[vdW-DF2] RuCpEt(CO)2 adsorbed on bare W(110), coverage 0.88 per nm², intact: closest bonding distance of adsorbate C to surface W = 2.12 Å